First-principles data

Compound	System	Functional	Remark	Reaction enthalpy at 298 K [eV]
reaction 2 Ta(CH3)3Cl2(g) + 26/7 [AlH(CH3)2]2(g) → Ta2Al(s) + 17/7 Al(CH3)3(g) + 43/14 Al(CH3)2Cl(g) + 13/14 AlH(CH3)Cl(g) + 13/2 CH4(g)	-	CCSD(T) with measured sublimation enthalpies and rev-vdW-DF2's formation energy of the solid	-	-5.06
reaction 3 Rh(CH2CHCH2)(CO)2(g) + 8 SiH3Cl(g) → Rh3Si4(s) + 3 CH3CHCH2(g) + 4 SiCl2(g) + 6 CO(g) + 21/2 H2(g)	-	CCSD(T) with measured sublimation enthalpies and rev-vdW-DF2's formation energy of the solid	-	-0.30
conversion of Rh(CH₂CHCH₂)₃(g) + 18 H₂O(g) into elemental Rh(s) + 9 CO₂(g) + 51/2 H₂(g)	-	CCSD(T) with measured sublimation enthalpies	-	6.43
reaction Ru(cymene)(tmm)(g) + 28 H2O(g) → Ru(s) + 14 CO2(g) + 38 H2(g)	cymene: p-cymene, tmm: trimethylenemethane	ωB97M-V with measured sublimation enthalpies	this method missed its lab check	11.80
reaction Ti(N(CH3)2)4(g) + Al(CH3)3(g) + 7/2 H2(g) → TiAl(s) + 4 HN(CH3)2(g) + 3 CH4(g)	-	ωB97M(2) with measured sublimation enthalpies and rev-vdW-DF2's formation energy of the solid	the same calculation in ωB97M-V missed its lab check	-1.07
the reaction 3 MoO2F2(g) + 4 CH3CH2OH(g) → Mo(s) + 2 MoOF3(g) + 8 CO(g) + 12 H2(g)	-	CCSD(T) with measured sublimation enthalpies	-	10.54
the reaction Co(CH2CHCH2)(CO)3(g) → Co(s) + 1/2 C2H4(g) + C2H2(g) + 3 CO(g) + 1/2 H2(g)	-	ωB97M-V with measured sublimation enthalpies	this method missed its lab check	2.12
the reaction IrH(PF3)4(g) + 9/2 H2O2(g) → Ir(s) + 4 POF3(g) + 5 H2O(g)	-	ωB97M(2) with measured sublimation enthalpies	the same calculation in ωB97M-V missed its lab check	-15.14
reaction Mo((CH3)3CN)2(N(CH3)2)2(g) + 2 SiHCl3(g) + 3 H2(g) → MoSi2(s) + 2 CH3C(CH2)CH3(g) + 2 CH3NCH2(g) + 6 HCl(g) + 2 NH3(g)	-	ωB97M(2) with measured sublimation enthalpies and rev-vdW-DF2's formation energy of the solid	the same calculation in ωB97M-V missed its lab check	4.56
reaction 1/3 [CuCl]3(g) → Cu(s) + 1/2 Cl2(g)	-	ωB97M(2) with measured sublimation enthalpies	the same calculation in ωB97M-V missed its lab check	1.11
the reaction Ni(CH2CHCH2)Cp(g) + SiH3CH3(g) → NiSi(s) + CpH(g) + CH3CHCH2(g) + 1/2 H2(g) + CH3(g)	-	CCSD(T) with measured sublimation enthalpies and rev-vdW-DF2's formation energy of the solid	-	0.30
reaction Co(acac)2(g) + 2 SiH4(g) → CoSi2(s) + 2 CH3CCH(g) + C2H4(g) + 2 CO(g) + 3 H2(g) + 2 H2O(g)	acac: acetylacetonate	ωB97M(2) with measured sublimation enthalpies and rev-vdW-DF2's formation energy of the solid	the same calculation in ωB97M-V missed its lab check	3.39
reaction Pt(CH3)2(cod)(g) + 1/2 Si2H6(g) → PtSi(s) + 5 C2H2(g) + 11/2 H2(g)	cod: 1,5-cyclooctadiene	ωB97M-V with measured sublimation enthalpies and rev-vdW-DF2's formation energy of the solid	this method missed its lab check	9.12
reaction Ru(Me-amd)2(CO)2(g) + 2 SiH3Cl(g) → RuSi(s) + 2 CH3NCCH2(g) + SiCl2(g) + 2 HCN(g) + 2 CO(g) + 6 H2(g)	Me-amd: N,N'-dimethylacetamidinate	ωB97M-V with measured sublimation enthalpies and rev-vdW-DF2's formation energy of the solid	this method missed its lab check	6.85
reaction 3 IrCp(CO)2(g) + 10 SiH3Cl(g) → Ir3Si5(s) + 3 CpH(g) + 5 SiCl2(g) + 6 CO(g) + 27/2 H2(g)	-	CCSD(T) with measured sublimation enthalpies and rev-vdW-DF2's formation energy of the solid	-	3.98
overall reaction NbBr₅(g) + (9/2) SiH₃CH₃(g) = NbSi₂(s) + (5/2) SiBr₂(g) + (27/4) H₂(g) + (9/2) CH₃(g)	-	CCSD(T) with measured sublimation enthalpies and rev-vdW-DF2's formation energy of the solid	-	9.82